First-principles data

When HCp adsorbed on the molybdenum (110) surface is calculated with RPBE//rev-vdW-DF2 (remark: the same calculation in rev-vdW-DF2 missed its lab check), the ΔE_ads (negative for stable adsorption) is -1.12 eV and the energy of formation from CH₄(g) and H₂(g) is 5.38 eV.
We ran RPA@PBEsol//r2SCAN+rVV10 on trimethylaluminum (TMA) adsorbed on clean TiN(100) (associative (non-dissociative) adsorption at 0.86 nm⁻²) (remark: not checked against measurements; counts from the monomer, though the vapour can be largely dimers) and found that its binding energy to the surface (negative if bound) is -1.77 eV.
We ran RPBE//rev-vdW-DF2 on SiCl3I adsorbed on Si-terminated tetragonal MoSi2(112) (remark: the same calculation in rev-vdW-DF2 missed its lab check) and found that its ΔE_ads (negative for stable adsorption) is 0.23 eV and its energy of formation from HCl(g), SiH₄(g), HI(g) and H₂(g) is -2.38 eV.
When cyclo[CH2CH2CH2CH2CH2CH2CHCH] adsorbed on Al/Ir-terminated IrAl(110) is calculated with rev-vdW-DF2 (remark: this method missed its lab check), the ΔE_ads (negative for stable adsorption) is -1.60 eV and the energy of formation from CH₄(g) and H₂(g) is 5.26 eV.
When SiH2(NMe2)2 adsorbed on α-quartz SiO2(0001) with 9.7 geminal silanols per nm² (associative (non-dissociative) adsorption at 0.70 nm⁻²) is calculated with rev-vdW-DF2//r2SCAN+rVV10 (remark: the same calculation in r2SCAN+rVV10 missed its lab check), the binding energy to the surface (negative if bound) is -0.60 eV.
When H₂S on clean Si(111)-(2×2) with adatoms and rest atoms (associative (non-dissociative) adsorption at 0.65 nm⁻²) is calculated with HSE06-D3//r2SCAN+rVV10 (remark: the same calculation in r2SCAN+rVV10 missed its lab check; at best metastable, as a reacted form is lower in r2SCAN+rVV10), the binding energy to the surface (negative if bound) is -0.43 eV.
We ran RPA+rSE@PBEsol//r2SCAN+rVV10 on AlMe2Cl adsorbed on β-Si3N4(0001) with 6.0 F and 6.0 NH per nm² (coverage 0.67 per nm², intact) (remark: not checked against measurements; counts from the monomer, though the vapour can be largely dimers) and found that its binding energy to the surface (negative if bound) is -0.82 eV.
When AlEt3 adsorbed on bare monoclinic ZrO2(-111) (associative (non-dissociative) adsorption at 0.75 nm⁻²) is calculated with rev-vdW-DF2//r2SCAN+rVV10 (remark: not checked against measurements; counts from the monomer, though the vapour can be largely dimers), the binding energy to the surface (negative if bound) is -2.18 eV.
When SiHCl₃ on Rh(111) is calculated with r2SCAN+rVV10//rev-vdW-DF2 (remark: the same calculation in rev-vdW-DF2 missed its lab check; some starts fell apart, so it may be short-lived; the slab's lower magnetic state isn't used), the ΔE_ads (negative for stable adsorption) is -0.77 eV and the formation energy relative to HCl(g), SiH₄(g) and H₂(g) is -3.31 eV.
We ran rev-vdW-DF2 on CH₃CH(CH₃)CH₃ adsorbed on Si-terminated t-WSi₂(112) (remark: this method missed its lab check) and found that its ΔE_ads (negative for stable adsorption) is -0.41 eV and its energy of formation from CH₄(g) and H₂(g) is 1.49 eV.
When Ta(NMe2)5 adsorbed on bare CoSi2(111), ending in a Si-Co-Si trilayer (associative (non-dissociative) adsorption at 0.91 nm⁻²) is calculated with r2SCAN+rVV10 (remark: not checked against measurements; at best metastable, as a reacted form is lower in r2SCAN+rVV10), the binding energy to the surface (negative if bound) is -1.10 eV.
We ran RPBE-D3//r2SCAN+rVV10 on Si₂H₆/MgO(100), clean surface (associative (non-dissociative) adsorption at 0.71 nm⁻²) (remark: not checked against measurements) and found that its binding energy to the surface (negative if bound) is -0.70 eV.